First-principles data

| compound | space group | system | method | total magnetization of the cell [Bohr magnetons] | maximum atom-resolved spin moment [Bohr magnetons] |
|---|---|---|---|---|---|
| rhombohedral AgScNa₂Cl₆ | #146 | neutral interstitial Cl, 30-atom simulation cell | r2SCAN+D3(BJ)-ATM | 1 | 0.284 |
| cubic VAg₃Te₄ | #215 | Ag-site Cd, substituted fraction x = 1/12 | PBEsol | 1 | 0.710 |